First-principles data

- tetragonal CCoMgRh2 (space group P4/mmm): SevenNet-l3i5 (machine-learned potential) (remark: without LO-TO splitting) highest zone-center phonon 487 cm-1
- tetragonal ordered Sn0.5Ge0.25Si0.25N (space group I-42m): PET-OMat-S (machine-learned potential) (remark: without LO-TO splitting) highest zone-center phonon 716 cm-1
- tetragonal Al2CoNi (space group P4/mmm): MACE-MPA-0 (machine-learned potential) (remark: without LO-TO splitting) highest zone-center phonon 368 cm-1
- orthorhombic Cd4OS3 (space group Pmn21): SevenNet-l3i5 (machine-learned potential) (remark: without LO-TO splitting) highest zone-center phonon 364 cm-1